Computed values

crystal & symmetry & system & functional & largest local d moment surviving at long times in the paramagnet [μB] & largest instantaneous d-shell magnetic moment [μB] & m*/m_band \\
\hline
NiAgPt & Imma & 4.5 GPa & PBEsol+DMFT & 0.615 & 1.025 & 3.562 \\